Na3POS3 (Cmc21), O-site N (N_O), 1 out of 4 / DFT (LDA) / calculated energy gap between occupied and unoccupied states 0.170 eV
Sr3Ag3Zn7Ga intermetallic (P-1), pair arrangement: intermediate / r2SCAN+SOC / D(E) averaged from about 0.4 eV below to about 0.4 eV above EF 0.418 states/eV per atom